Simulation summary

Calculations on an O atom (bonded to 2 In and 2 Zn; 2.46 Å from the defect) at interstitial H (charge -1; as H on metal; nearest metals Zn at 1.7 Å, Ga at 2.0 Å, In at 2.2 Å, In at 2.3 Å and Zn at 2.9 Å) in amorphous InGaZnO_x (In/Ga/Zn molar ratio 2/3/1) with r²SCAN (remark: not checked against measurements; a learned potential made the glass; usually not the lowest form at this charge; without the cell's charged background, about 0.2 eV higher per unit of positive charge; with the core hole its sign may differ) yield an initial-state O 1s core-level shift (CLS) from the mean O binding energy in the defect-free film of -0.41 eV and a defect-induced initial-state shift in the O 1s binding energy of the same atom of -0.34 eV. With r²SCAN, we obtain for an O atom (bonded to 1 In, 1 Ga and 1 Zn; 2.58 Å from the defect) at interstitial H (charge -1; as H on metal; nearest metals Ga at 1.6 Å, Zn at 2.7 Å, Ga at 3.1 Å, Ga at 3.2 Å and Zn at 3.3 Å) in amorphous InGaZnO_x (In/Ga/Zn molar ratio 1/4/1) (remark: not checked against measurements; a learned potential made the glass; usually not the lowest form at this charge; without the cell's charged background, about 0.2 eV higher per unit of positive charge; with the core hole its sign may differ) an initial-state O 1s core-level shift (CLS) from the mean O binding energy in the defect-free film of -0.18 eV and a defect-induced initial-state shift in the O 1s binding energy of the same atom of 0.01 eV. With r²SCAN, we obtain for an O atom (bonded to 2 In and 1 Ga; 3.45 Å from the defect) at an O vacancy (charge +2; the missing O was bonded to 1 In and 2 Ga; nearest metals Ga at 2.2 Å, Ga at 2.3 Å, In at 2.5 Å, Ga at 2.8 Å and Ga at 3.6 Å) in amorphous ternary oxide containing indium and gallium in a mole ratio of 1 to 1 (remark: not checked against measurements; a learned potential made the glass; without the cell's charged background, about 0.2 eV higher per unit of positive charge; with the core hole its sign may differ) an initial-state O 1s core-level shift (CLS) from the mean O binding energy in the defect-free film of 0.28 eV and a defect-induced initial-state shift in the O 1s binding energy of the same atom of 0.38 eV. With r²SCAN, we obtain for an O atom (bonded to 1 Ga and 2 Zn; 3.14 Å from the defect) at an O vacancy with one H 4.0 Å away (charge -1; as H on metal; the missing O was bonded to 2 Ga and 2 Zn; the metals nearest to the vacant site are Ga at 1.3 Å, Zn at 1.8 Å, Zn at 2.1 Å, Zn at 3.2 Å and Zn at 3.4 Å) in amorphous ternary oxide containing gallium and zinc in a mole ratio of 1 to 1 (remark: not checked against measurements; a learned potential made the glass; metals trap two of the electrons; without the cell's charged background, about 0.2 eV higher per unit of positive charge; with the core hole its sign may differ) an initial-state O 1s core-level shift (CLS) from the mean O binding energy in the defect-free film of -0.30 eV and a defect-induced initial-state shift in the O 1s binding energy of the same atom of 0.02 eV.